When Sb(SiMe3)3 adsorbed on bare Cu(111) (coverage 0.67 per nm², intact) is calculated with rev-vdW-DF2, the shortest bond length between an Sb atom of the adsorbate and an Cu atom of the surface is 2.92 Å.